Simulation summary

Q: What does rev-vdW-DF2 give for an EtCp adlayer on Al/Ir-terminated IrAl(110) (simulation cell of 1.79 nm² in the surface plane) (remark: a forced packing, past saturation)?
A: The work function (4.5 per nm²) is 3.99 eV and the mean Bader charge per adsorbate (4.5 per nm²) is -0.33 e.

Q: What does LAK ΔSCF on r2SCAN geometries give for an O atom (of a hydroxyl; neighbours Ga at 1.95 Å (which has 4 O), In at 2.40 Å (6 O), In at 2.58 Å (6 O); H at 0.989 Å; 0.99 Å from the defect) at interstitial H (charge -1; as a hydroxyl; nearest metals Ga at 2.4 Å, In at 2.8 Å, In at 3.0 Å, In at 3.1 Å and In at 3.1 Å) in non-crystalline In–Ga–Zn oxide with [In]:[Ga]:[Zn] = 10:1:1 (remark: a learned potential made the glass; metals trap two of the electrons, and in HSE06 such forms are almost never as stable as charge +1; includes a lasting rearrangement of the glass; without the cell's charged background, about 0.2 eV higher per unit of positive charge)?
A: The core-level O 1s binding-energy shift (relative to its element's mean in the defect-free film) is 1.46 eV.

Q: What does scalar-relativistic CCSD(T) give for the isolated neutral P–V diatomic system (classical trajectories on the repulsive branch of the lowest potential curve found, at the stated c.m. energy) (remark: not checked against measurements; less sure, as one determinant describes the pair poorly)?
A: The momentum-transfer cross section (at 100 eV) is 3.10 Å², the momentum-transfer cross section (at 300 eV) is 1.86 Å², the momentum-transfer cross section (at 1000 eV) is 0.858 Å² and the momentum-transfer cross section (at 3000 eV) is 0.382 Å².

Q: What does ωB97X-D3(BJ) give for gaseous Rh(allyl) (name: (allyl)rhodium)?
A: The shortest Rh-C distance (center to ligand) is 2.028 Å and the longest Rh-C distance (center to ligand) is 2.045 Å.

Task: estimate the ωB97M-V/SMD//B3LYP-D4 result for the aqueous cleavage of the Si-Cl bond of SiH(SiH3)2-Cl (a cluster model of silicon after a halogen's etch) by F⁻ (3 further explicit waters, etchant at 1 mol/L, associative path) (remark: this method missed its lab check; rough, as its top isn't a saddle).
Answer: gas-phase electronic part of the Gibbs energy barrier at 25 °C 74.4 kJ/mol, continuum solvation part of the Gibbs energy barrier at 25 °C -40.1 kJ/mol, zero-point part of the Gibbs energy barrier at 25 °C -2.7 kJ/mol, thermal enthalpy part of the Gibbs energy barrier at 25 °C -0.8 kJ/mol and entropic (-TΔS) part of the Gibbs energy barrier at 25 °C 0.4 kJ/mol

Q: What does PBEsol on r2SCAN geometries give for one excess Co atom in methyl-terminated silicate glass (SiCOH) having 2 methyl groups per 3 Si atoms (q = +2, EF = Eg/2 above the VBM, average of the lowest-energy sites of all cells) (remark: not checked against measurements; the glass is a bond-switching model)?
A: The solution energy (against bulk Co) is 5.49 eV and the solution energy (against a free Co atom) is -0.33 eV.

Task: estimate the DFT-HSE06 result for wurtzite AlN with Ti on 8.33% of the cation sites and C on 8.33% of the anion sites (zero stress, one Al44Ti4C4N44 special quasirandom structure (SQS)) (remark: this method missed its lab check).
Answer: theoretical band gap (counting any defect levels) 3.99 eV

Task: estimate the harmonic transition-state theory on rev-vdW-DF2 result for the reaction WO2Cl2* + H* → WO2Cl* + HCl* on W(110) (remark: this method missed its lab check on barriers; probably too high; no saddle, and the path may rise further).
Answer: log10 of the backward rate constant in s⁻¹ (300 °C, per site at unit coverages) 9.9

Q: What does r2SCAN+rVV10 give for BMe3 adsorbed on bare TiN(100) (molecular adsorption, coverage 0.86 nm⁻²)?
A: The deformation energy of the surface is 0.19 eV, the deformation energy of the adsorbate is 1.69 eV, the interaction energy of the deformed adsorbate and surface is -2.92 eV and the nonlocal dispersion term of the adsorption energy is -0.49 eV.

Task: estimate the B3LYP-D4/C-PCM result for the first transition state in the aqueous cleavage of the Si-O bond of Si(OH)3-OB(OH)3⁻ (a cluster model of borosilicate glass) by F⁻ (3 further explicit waters, etchant at 1 mol/L, associative path; at this point: Si-F forms) (remark: continuum solvation is poor at so high a charge).
Answer: Si-O distance (bond to the leaving group) 1.616 Å, magnitude of the imaginary frequency 161 cm-1, Si-F distance (forming bond) 2.102 Å and angle between the forming bond and the bond to the leaving group 87 degrees

Task: estimate the CCSD(T)//ωB97X-D3(BJ) result for the gas-phase DEA channel Ir(CO)(N2) + e⁻ → Ir(N2)⁻ + CO (remark: not checked against measurements; a ground state's spin is unsure).
Answer: thermochemical threshold energy at 0 K 1.44 eV

Task: estimate the rev-vdW-DF2 result for solid In(iPr-amd)2Cl (molecular crystal, space group C2/c, 2 formula units per primitive cell) (remark: this method missed its lab check on differences between like compounds).
Answer: change in zero-point energy on sublimation -3.5 kJ/mol

Q: What does r2SCAN+rVV10 give for one Bi atom on free-standing monolayer 1T-ZrS2 with two S vacancies, one in each face and as close as they can be (where it lands, in a periodic sheet of 46 atoms) (remark: the spin state depends on the k-mesh)?
A: The highest filled level relative to the vacuum (on the atom's side) is -5.31 eV and the lowest empty level relative to the vacuum (on the atom's side) is -5.15 eV.

Task: estimate the scalar-relativistic r2SCAN result for an isolated pair of neutral K and Mo atoms (lowest electronic state found, head-on collision, by centre-of-mass energy) (remark: not checked against measurements).
Answer: distance of closest approach (at 1 eV) 2.325 Å, distance of closest approach (at 3 eV) 2.006 Å, distance of closest approach (at 10 eV) 1.652 Å, distance of closest approach (at 30 eV) 1.356 Å, distance of closest approach (at 100 eV) 1.052 Å and distance of closest approach (at 300 eV) 0.810 Å

Task: estimate the DD-RSH-CAM result for a Hf_Y center in YAG (yttrium aluminum garnet) (remark: a lower state may be missing; this method missed its lab check on levels).
Answer: zero phonon line (hole capture at charge 0) 6.68 eV, relaxation energy (hole capture at charge 0) 1.09 eV, mean phonon energy (hole capture at charge 0) 75 meV, lower bound on the Huang Rhys factor (hole capture at charge 0) 14.6, classical barrier to nonradiative capture (hole capture at charge 0) 7.18 eV and emission peak if radiative (hole capture at charge 0) 5.59 eV

Task: estimate the scalar-relativistic PBE0 result for the isolated neutral Zr–Os diatomic system (lowest state found, E(AB) − E(A) − E(B)) (remark: not checked against measurements).
Answer: interaction energy (0.8 Å apart) 625.1 eV, interaction energy (0.9 Å apart) 371.2 eV and interaction energy (1 Å apart) 221.2 eV

Q: What does TASK give for oxygen vacancy with incorporated hydrogen near the interface between amorphous HfO2 and the amorphous InGaZnO4 beneath it (in the amorphous HfO2, 1.1 Å away from interface 1) (remark: one site in one model; one charge is only metastable; the passivant doesn't stay bonded at the defect; a nearby site is lower; a lower state of another sort isn't counted; includes a wider rearrangement of the stack; the same calculation in HSE06 missed its lab check)?
A: The transition level above valence band of amorphous InGaZnO4 (+3/+1) is 2.99 eV.

Q: What does ωB97M-V/SMD//B3LYP-D4 give for the Si–C bond-breaking reaction of Si(OH)3-CH2SiH3 (a cluster modeling SiC or SiCO) with F⁻ in water (4 additional explicit H₂O, etchant at 1 mol L⁻¹, associative reaction path) (remark: this method missed its lab check; the change with temperature is unreliable)?
A: The Gibbs energy barrier at 80 °C (largest rise from the reactants or any minimum reached first) is 147.7 kJ/mol and the log10 of the Eyring rate per bond in s⁻¹ (80 °C, 1 mol/L of etchant) is -9.0.

Task: estimate the r2SCAN+rVV10 result for Au grown pseudomorphically on Ag(100) (θ = 2 ML).
Answer: work function 5.21 eV, shortest distance from the first layer to substrate Ag 2.88 Å, Bader charge per atom of the first layer -0.08 e, magnitude of the top layer's Hirshfeld spin moment per atom 0.00 μB and top layer's d-band centre relative to the Fermi level -3.49 eV

Task: estimate the transition-state theory on PBE0-D3(BJ) result for the gas-phase reaction Si(OH)(OtBu)3 + HF → SiF(OH)(OtBu)2 + tBuOH (remark: not checked against measurements; the barrier from the reactants' complex may be much higher).
Answer: log10 of the rate per molecule in s⁻¹ under 100 Pa of the co-reactant (200 °C) -4.3, log10 of the rate per molecule in s⁻¹ under 100 Pa of the co-reactant (300 °C) -3.3 and log10 of the rate per molecule in s⁻¹ under 100 Pa of the co-reactant (400 °C) -2.5

Q: What does LC-ωPBE-D3(BJ)/SMD//B3LYP-D4 give for the aqueous Ge(OH)3-OSi(OH)3 + HCl reaction (Ge–O cleavage, SiGe oxide cluster model) (3 more waters included explicitly, 1 mol dm⁻³ etchant with its components already associated, proceeds associatively) (remark: this method missed its lab check)?
A: The Gibbs energy of the product complex relative to the separated reactants (25 °C) is 15.2 kJ/mol.

Task: estimate the DFT-HSE06 result for polar orthorhombic (Pca21) Hf0.5Zr0.5O2 with Ge on 6.25% of the cation sites and Ti on 6.25% of the cation sites (stress-free, one quasi-random Hf14Zr14Ge2Ti2O64 cell) (remark: the polar phase is strongly distorted).
Answer: mean static permittivity (at fixed strain) 29.5, static permittivity along the long axis a (at fixed strain) 19.9, static permittivity along b (at fixed strain) 31.5 and static permittivity along the polar axis c (at fixed strain) 37.1

Q: What does rev-vdW-DF2 give for NH on unpassivated, bare Ru(0001) (molecular adsorption, coverage 0.99 nm⁻²) (remark: the same calculation in r2SCAN+rVV10 missed its lab check)?
A: The adsorption energy (negative if bound) is -5.39 eV.

Task: estimate the optB88-vdW//rev-vdW-DF2 result for N(CH3)2-covered Al-terminated γ-TiAl(110) (simulation cell of 1.37 nm² in the surface plane) (remark: not checked against measurements).
Answer: mean formation energy per adsorbate (5.1 per nm², against CH4(g), NH3(g) and H2(g)) 1.13 eV and mean formation energy per adsorbate (5.8 per nm², against CH4(g), NH3(g) and H2(g)) 1.31 eV

Q: What does r2SCAN+rVV10//rev-vdW-DF2 give for the reaction 4 PtSi(s) + PtF6(g) → 5/2 Pt2Si(s) + 3/2 SiF4(g) (remark: this method missed its lab check, putting depositions too far uphill)?
A: The electronic reaction energy is -16.97 eV, the reaction free energy with each gas at 1 bar (200 °C) is -17.10 eV, the reaction free energy with each gas at 1 bar (300 °C) is -17.14 eV and the reaction free energy with each gas at 1 bar (400 °C) is -17.17 eV.

Q: What does transition-state theory on r2SCAN+rVV10 give for the reaction O-H* + MoCl5 → O-MoCl4* + HCl at a full inhibitor layer of pyrrole (bound by pyrrole + OH* → C4H4N* + H2O; 2.7 per nm²), less one molecule per cell, on amorphous Al2O3 with 7.2 OH per nm² (1.11 nm² cell, gas at 10 Pa) (remark: not checked against measurements; an unconfirmed saddle; one patch of a glass that a learned potential made; the slab has a lower form; with estimated vibrations)?
A: The Arrhenius activation energy of the reaction from the adsorbed state (400 °C) is 0.87 eV, the log10 of the prefactor of the reaction from the adsorbed state in s⁻¹ (400 °C) is 13.2, the log10 of the rate constant of the reaction from the adsorbed state in s⁻¹ (400 °C) is 6.7, the log10 of the reverse rate constant in s⁻¹ (400 °C) is 11.1 and the log10 of the reaction probability per collision (400 °C) is 0.0.

Q: What does LAK ΔSCF on r2SCAN geometries give for a Zn atom (neighbours O at 1.88, 1.95, 2.02 and 2.17 Å; nearest metal Ga at 2.83 Å) in amorphous InGaZnO4 (cooled at 270 K/ps) (defect-free, quenched sample 1) (remark: not checked against measurements; a learned potential made the glass)?
A: The core-level Zn 2p binding-energy shift (relative to its element's mean in the defect-free film) is 0.15 eV.

Q: What does ωB97M-V/SMD//B3LYP-D4 with no outer waters give for the aqueous [Ta(CH4N2O)(OH)5] complex (octahedral, singlet, ligand bound by 1 carbonyl O; ligand, in any protonation state: urea)?
A: The Wiberg bond order from Ta to the ligand's carbonyl O is 0.37, the lowest Wiberg bond order from Ta to hydroxide is 0.70 and the highest Wiberg bond order from Ta to hydroxide is 0.87.

Q: What does PBE0-D3(BJ) on r2SCAN+rVV10 geometries give for the reaction Si-O + HCl → Si-Cl + H-O of one molecule with one Si-O bond in vitreous SiO2 (a single 1.63 Å bond, picked for its low product energy, between the attacked Si (bound to 4 O) and the leaving O (bound to 2 Si, bond angle 143°)) (remark: a learned potential made the glass)?
A: The theoretical gap of the cell at Γ (before the molecule comes) is 8.24 eV, the theoretical gap of the cell at Γ (with the molecule beside it, before it reacts) is 7.86 eV, the theoretical gap of the cell at Γ (at the transition state) is 7.07 eV and the theoretical gap of the cell at Γ (in the product) is 7.88 eV.

Task: estimate the PBEsol on rescaled r2SCAN geometries result for a free-standing (001) slab, 1.17 nm thick, of tantalum arsenide (space group I4_1md, No. 109) (asymmetric slab of 8 atomic layers, Ta-terminated top surface, 300 K, transport along the higher-conductivity in-plane <100> direction) (remark: not checked against measurements; a lower magnetic state may have been missed).
Answer: ballistic conductance per width 6.86 G₀/nm, ballistic conductance per cross-sectional area 0.456 ×10¹⁵ S/m², ratio to the bulk's ballistic conductance per area 11.3, ratio to the bulk's conductivity (at the same constant relaxation time) 6.98 and share of the ballistic conductance in the majority spin channel 56 %

Q: What does transition-state theory on HSE06-D3(BJ)//r2SCAN+rVV10 give for the reaction [C5H7O2]* + HfCp2Me2 → Me* + [C5H7O2]Hf(C5H5)2Me* (HfCp2Me2 = bis(cyclopentadienyl)dimethylhafnium) at a full inhibitor layer of acetylacetone (enol) (bound by Hacac + OH* → C5H7O2* + H2O; 3.3 per nm²), less one molecule per cell, on amorphous HfO2 with 6.7×10¹⁴ OH/cm² (cell footprint 1.19 nm², gas pressure set to 10 Pa) (remark: not checked against measurements; a product has no bond to the surface, and might desorb; an unconfirmed saddle; one patch of a glass that a learned potential made; with estimated vibrations)?
A: The log10 of the reverse rate constant in s⁻¹ (250 °C) is 3.8.

Task: estimate the r2SCAN+rVV10 result for a free-standing (0001) film of 4 cation layers cut from layered hexagonal (P63/mmc) AlN (indexed with a = 3.3 Å, b = 3.3 Å, c = 4.1 Å, no adsorbates) (remark: not checked against measurements).
Answer: mean bond length of N bound to 4 cations (at the surface) 1.95 Å and mean Bader charge of N bound to 4 cations (at the surface) -2.40 e